Compound & Symmetry & System & Method & Remark & Result & lab value \\
\hline
Sr$_{3}$CaCu$_{9}$Zn$_{12}$N$_{3}$ & P4mm, tetragonal & - & r2SCAN & - & bulk modulus B 89 GPa & - \\
Cu$_{2}$Si$_{2}$O$_{5}$ & P1, triclinic & - & r2SCAN+U+rVV10 & - & formation enthalpy -2.16 eV atom⁻¹ & - \\
YNbN$_{2}$ & P6$_{3}$/mmc, hexagonal & (10-11) face & r2SCAN & - & E$_{surf}$ 2.28 J/m² & - \\
PbBi$_{6}$O$_{4}$(PO$_{4}$)$_{4}$ & P-1, triclinic & (001) face, against: InP & r2SCAN & about 0.9 eV less on a face of like energy & ionisation energy I at the semilocal level 6.73 eV; χ (semilocal DFT) 2.79 eV & - \\
Hf$_{2}$PdC & Cmcm, orthorhombic & - & PBEsol & - & magnetic moment per atom 0.00 μB/atom & - \\
CuInSe$_{2}$ & P2/m, monoclinic & - & r2SCAN+rVV10 & - & formation enthalpy -0.45 eV atom⁻¹ & CuInSe2 (I-42d): formation enthalpy = -200 kJ/mol \\
ScHf$_{5}$N$_{4}$ & C2/m, monoclinic & (401) face & r2SCAN & - & E$_{surf}$ 2.14 J/m² & - \\
Ca$_{2}$(Se$_{2}$O$_{5}$)(SeO$_{3}$) & P-1, triclinic & - & r2SCAN & - & calculated lowest direct bandgap 3.97 eV & - \\
NaNiSi$_{2}$O$_{6}$ & C2/c, monoclinic & - & r2SCAN & the magnetic order is undecided & maximum on-site magnetic moment 0.98 μB; magnetic polarization J 0.11 T; magnetic energy difference ΔE = E$_{other}$ − E$_{FM}$ (lowest-energy other order) 2 meV per magnetic atom & - \\
Mn$_{2}$FeGaAl$_{2}$ & P4/mmm, tetragonal & - & r2SCAN & - & mass per unit volume 5.88 g/cm³; E$_{hull}$ (compound itself excluded from the hull) 19 meV atom⁻¹; crystal binding energy relative to isolated atoms 3.78 eV atom⁻¹; D(E$_{F}$) 0.56 per eV per atom & - \\
Ni4ErP2(211) surface & P42/mnm, No. 136 & treated as non-magnetic & r2SCAN & - & work function φ 4.26 eV & - \\
La$_{4}$Be$_{63}$Si$_{4}$ & P-6, hexagonal & - & r2SCAN & - & formation enthalpy -0.05 eV atom⁻¹ & - \\
ScHfAu4 & Cmmm & slab: large & r2SCAN & - & meta-GGA (r2SCAN) adsorption energy for *F -2.30 eV & - \\
WNi2 & Immm & no spin & r2SCAN & - & calculated electronic band gap 0.00 eV & - \\
Y5Pd14 & C2/m & - & r2SCAN & - & mass per unit volume 9.44 g/cm³; E$_{hull}$ (compound itself excluded from the hull) 42 meV atom⁻¹; crystal binding energy relative to isolated atoms 4.95 eV atom⁻¹; D(E$_{F}$) 0.29 per eV per atom & - \\
HfZr$_{3}$CN$_{3}$ & Pm-3m, cubic & - & r2SCAN & - & mass per unit volume 8.62 g/cm³; E$_{hull}$ (compound itself excluded from the hull) 30 meV atom⁻¹; crystal binding energy relative to isolated atoms 7.40 eV atom⁻¹; D(E$_{F}$) 0.29 per eV per atom & - \\
PaS$_{2}$Br & Cmcm, orthorhombic & - & r2SCAN+rVV10 & - & mass per unit volume 6.45 g/cm³; crystal binding energy relative to isolated atoms 5.32 eV atom⁻¹ & - \\
Ti2Au & I4/mmm & - & r2SCAN & - & magnetic moment per atom 0.00 μB/atom & - \\
Na$_{2}$Sr$_{3}$(O$_{2}$)$_{4}$ & C2/m, monoclinic & - & HSE06 & - & mean atomic volume 13.8 Å^3/atom & - \\
CuNbO3 & R-3 & (0001) surface, on: cation & r2SCAN & - & cation-site CO adsorption energy -1.23 eV; cation-site H$_{2}$O adsorption energy -0.56 eV; adsorption energy difference (CO minus H$_{2}$O) at a metal or metalloid cation site -0.68 eV & - \\
Na$_{8}$GdGa$_{6}$Ge$_{5}$O$_{24}$(CH$_{4}$)(BH$_{4}$) & P2, monoclinic & - & r2SCAN & the magnetic order is undecided & maximum on-site magnetic moment 6.80 μB; magnetic polarization J 0.10 T; magnetic energy difference ΔE = E$_{other}$ − E$_{FM}$ (lowest-energy other order) 0.0 meV per magnetic atom & - \\
NiCuAs2 & P-3m1 & - & r2SCAN & - & mean atomic volume 15.0 Å^3/atom & - \\
hexagonal Gd2O3 & P-3m1 & - & HSE06 & - & calculated electronic band gap 5.58 eV & Gd2O3 (Ia-3): band gap = 5.6 eV \\
CaMgBiI & P-3m1, trigonal & gap: HSE06, wavelength: 589, thickness: 500 & r2SCAN+rVV10 with independent particles and HSE06's gap, where absorption reaches 1 per μm & by direct transitions alone, 0.36 eV above the indirect gap & photon energy at α = 1 × 10⁴ cm⁻¹ 2.27 eV & - \\
Tm8Te & P-62m & - & r2SCAN & - & mean atomic volume 29.5 Å^3/atom & - \\
RbZn$_{3}$GaS$_{5}$ & C2, monoclinic & - & r2SCAN & - & magnetic moment per atom 0.00 μB/atom & - \\
In$_{8}$AsP$_{7}$ & Pm, monoclinic & bands: hse06, direction: fastest, kelvin: 300, field: 100, length: 50 & ensemble Monte Carlo (on r2SCAN's valleys corrected by HSE06) & - & electron v$_{d}$,max 2.50 10⁷ cm/s; field strength at which the electron drift velocity rises to 90% of its maximum 7.4 kV/cm; field strength at which the electron drift velocity v$_{d}$ peaks 10 kV/cm; drop in electron drift velocity from its peak to its value at twice the peak field 36 %; electron v$_{d}$ (100 kV/cm) 0.59 10⁷ cm/s; ensemble-averaged electron energy at a field strength of 100 kV/cm 0.772 eV & - \\
Ba$_{2}$CrS$_{4}$ & Pnma, orthorhombic & - & HSE06 & - & calculated lowest direct bandgap 1.69 eV; calculated electronic band gap E$_{g}$ with SOC included 1.50 eV & - \\
Hf$_{3}$Ti$_{6}$Sn$_{2}$C$_{6}$Sb$_{4}$ & P-31m, trigonal & - & r2SCAN & the magnetic order is undecided & magnetic moment per atom 0.03 μB/atom & - \\
AgAlGeS$_{4}$ & Pc, monoclinic & - & HSE06 & - & formation enthalpy -0.67 eV atom⁻¹ & - \\
YMn4Al8 & I4/mmm & - & r2SCAN & - & bulk modulus B 96 GPa & - \\
KBeB3O6 & C2221 & - & r2SCAN & - & formation enthalpy -2.57 eV atom⁻¹ & - \\